Computed values

r2SCAN+rVV10 gives the etch step (*Ge)(*Si)SiF2 + H(g) → (*Si)SiHF2 + *Ge• (H• breaking the Si-Ge back bond, from the Si side; once the site has reacted with 1 F2) on Si0.5Ge0.5(100)-(2×1), with one F on each dimer atom (at a site where one Si atom starts bonded to F at 1.59, F at 1.59, Si at 2.34, Ge at 2.38 Å, 1.22 nm² cell) (remark: not checked against measurements; its electronic state is in doubt; one random arrangement of the alloy) a ΔE from the separated reactants to the product of -1.43 eV.
ωB97M-V//r2SCAN+rVV10 predicts that adsorption structure of HfCl4 on bare, non-hydroxylated β-Ga2O3(010) (0.73 intact molecules per nm²) (remark: not checked against measurements; the surface is metastable, as it has a lower form; at best metastable, as a reacted form is lower in r2SCAN+rVV10; a bond of the surface opens) has an adsorption energy E_ads (negative = exothermic) of -4.02 eV.
r2SCAN meta-GGA predicts that a free-standing 0.76 nm diameter [100] nanowire of W [Im-3m] (9 atoms per repeat, 300 K, current along the wire) (remark: not checked against measurements) has a Sharvin conductance of 12.9 G₀, a ballistic conductance per unit area of 2.20 ×10¹⁵ S/m², a bulk-normalized ballistic conductance per area of 2.51 and a conductivity normalised by its bulk value at the same constant τ of 1.92.
r2SCAN meta-GGA gives an O vacancy (charge +1; the missing O was bonded to 1 In and 2 Zn; nearest metals Zn at 1.7 Å, Zn at 1.9 Å, In at 2.4 Å, In at 3.4 Å and Zn at 3.6 Å) in non-crystalline In-Zn oxide of metal composition In:Zn = 1:1 (remark: not checked against measurements; a learned potential made the glass; it may ionize in a larger cell; this form is never the stable one in HSE06) an RMS field spread σ_B of the whole In, Ga and H EPR hyperfine pattern about its center of gravity of 18.5 mT, a standard deviation of the complete electron paramagnetic resonance line shape from hyperfine coupling to all indium, gallium and hydrogen nuclei but the single largest contributor of 14.4 mT and a spin-density participation ratio normalised to a cell of about 160 atoms of 0.054.
ωB97M-V//ωB97X-D3(BJ) gives the gas-phase dissociation InH2(hmds)⁺ → InH2⁺ + hmds (hmds: bis(trimethylsilyl)amido) (remark: not checked against measurements) a reaction energy for dissociation at 0 K of 2.47 eV.
transition-state theory on r2SCAN-D4//PBE0-D3(BJ) predicts that the gas-phase reaction TiCp(OtBu)3 → TiCp(OH)(OtBu)2 + Me2C=CH2 (remark: not checked against measurements) has a log10 k_uni (s⁻¹) in the high-pressure limit at 200 °C of -9.5, a log10 k_uni (s⁻¹) in the high-pressure limit at 300 °C of -5.4 and a log10 k_uni (s⁻¹) in the high-pressure limit at 400 °C of -2.5.
r2SCAN-D4/SMD//B3LYP-D4 gives the conversion of HCl and GaCl2(NH2)(H2O) to NH3 and GaCl3(H2O) in an aqueous medium (in pure water, 1 M undissociated molecules, continuum solvation only) (remark: checked against only a few measurements) a ΔG_rxn at 25 °C of -6.1 kJ mol⁻¹.
PBEsol + Landauer transport predicts that the Cu-Cu contact between fcc (111) faces with interfacial C at 12 at/nm² (bottom to top, close-packed rows parallel, leads twinned) (remark: the same calculation in r2SCAN missed its lab check on sharp joins of pure metals; an idealized interface; a lower structure may exist) has an area-specific resistance of 0.806 fΩ m², a mean probability of electron backscattering at the interface of 47.3 % and a Landauer conductance per unit area of 0.5872 ×10¹⁵ S/m².
r2SCAN+rVV10 predicts that wurtzite GaN with Sc on 33.3% of the cation sites ((0001) film at -2% biaxial strain, one quasi-random Ga32Sc16N48 cell, lowest unconstrained path found for polarization reversal in 48 formula units) has a V‡ per cation site of 24.49 Å3, a saddle-point c/a ratio of 1.673 and a calculated energy gap (at the transition state) of 2.65 eV.
ωB97M-V//ωB97X-D3(BJ) gives the gas-phase dissociative electron attachment e⁻ + GeMe3(NEt2) → GeMe3⁻ + NEt2 (remark: not checked against measurements) a thermodynamic threshold energy at 0 K of 1.96 eV.
LAK + Landauer transport predicts that interstitial O at the Σ3 (111)[1-10] symmetric tilt grain boundary in CsCl-type RuAl (3.24 solute atoms per nm²) (remark: the same calculation in r2SCAN missed its lab check on pure metals' clean boundaries; may not be converged) has an additional specific resistance due to the solute of -0.33 fΩ m², an area-specific resistance of 1.20 fΩ m², a mean probability of electron backscattering at the interface of 62.5 % and a Landauer conductance per unit area of 0.5201 ×10¹⁵ S/m².
HSE06 hybrid DFT gives a substitutional nitrogen impurity at the oxygen site complexed with a substitutional aluminum impurity at the indium site in bixbyite indium oxide (lowest formation energy configuration for each q) (remark: the supercell may bias an open shell's anisotropy; not checked against measurements) an ε(+2/+1) − E_VBM at ΔV/V = -1.5% (hydrostatic) of 1.788 eV, an E_v-referenced +2/+1 charge-state transition energy at -2% biaxial strain in the (001) plane, most favourable orientation of 1.789 eV, an ε(+2/+1) − E_VBM for the lowest-energy orientation under [110] uniaxial stress at -1% strain of 1.865 eV and an ε(+2/+1) − E_VBM for the lowest-energy orientation under [110] uniaxial stress at +1% strain of 1.948 eV.
r2SCAN+rVV10 predicts that the reaction N-H* + SiMe3(NMe2) → N-SiMe3* + HNMe2 (first ligand exchange) on aminated monoclinic HfO2(001), with 3.8 bridging NH2 and 3.8 bridging OH per nm² (1.06 nm² cell) has a d(H–N) at the TS (bond formed) of 1.04 Å, a d(Si–N) at the TS (bond formed) of 2.52 Å, a R(N-H) in the transition-state geometry, bond broken of 1.87 Å, a R(Si-N) in the transition-state geometry, bond broken of 1.90 Å and a minimum possible magnitude of the imaginary frequency at the saddle point of 130 cm⁻¹.
ωB97M-V//ωB97X-D3(BJ) gives electron-attachment-induced O2CH loss from gas-phase TiCl3(O2CH) giving TiCl3⁻ (remark: not checked against measurements) a thermodynamic threshold energy at 0 K of 1.64 eV.
r2SCAN + transition-state theory with r2SCAN vibrations predicts that TaSi2 [P6222] (0.2 at.% excess Si) (remark: this method missed its lab check on diffusion in compounds; a lower path may exist) has an Arrhenius activation energy of the basal-plane mass-transport diffusion coefficient of Ta (not the tracer coefficient) at 300 °C of 4.99 eV, a base-10 logarithm of the in-plane (basal) diffusion coefficient of Ta for net transport rather than tracer motion, in cm²/s, at 100 °C of -71.4, a base-10 logarithm of the in-plane (basal) diffusion coefficient of Ta for net transport rather than tracer motion, in cm²/s, at 300 °C of -47.9, a base-10 logarithm of the in-plane (basal) diffusion coefficient of Ta for net transport rather than tracer motion, in cm²/s, at 400 °C of -41.4, a D_0 of Ta for net transport (not tracer), ⟂ c of 9e-05 cm²/s and an activation volume for net-transport (non-tracer) diffusion of Ta in the basal plane of -0.11 atomic volumes.
CCSD(T)//PBE0-D3(BJ) gives the gas-phase reaction Ti(CH2tBu)Cl3 → TiCl3 + CH2tBu a bond dissociation enthalpy, ΔH_298 of 223.6 kJ mol⁻¹.